Calculated properties

r2SCAN+U gives β-Cr2CaO4 (absolute temperature 600 K) a κL of 9.3 W m⁻¹ K⁻¹, a lattice thermal conductivity κ_pure of isotopically pure material of 9.4 W m⁻¹ K⁻¹, a lattice thermal conductivity κL for 100 nm grains of 7.2 W m⁻¹ K⁻¹, a lattice heat diffusivity of 2.5 mm²/s, a heat capacity at constant volume (Cv) of 3.72 MJ/(m³ K) and a heat-capacity-weighted anharmonic linewidth (% of frequency) of 1.6.

DFT-r2SCAN predicts that RbGeIO6 [No. 149] (absolute temperature 600 K) has a κL of 2.8 W m⁻¹ K⁻¹, a lattice thermal conductivity κ_pure of isotopically pure material of 2.9 W m⁻¹ K⁻¹, a lattice thermal conductivity κL for 100 nm grains of 2.5 W m⁻¹ K⁻¹, a lattice heat diffusivity of 1.2 mm²/s, a heat capacity at constant volume (Cv) of 2.41 MJ/(m³ K) and a heat-capacity-weighted anharmonic linewidth (% of frequency) of 2.9.